Calculated properties

1. chromium tetraphosphide (CrP4) [Cc, monoclinic]: r2SCAN meta-GGA P–P nearest-neighbor distance 2.18 Å, shortest Cr–P bond length 2.29 Å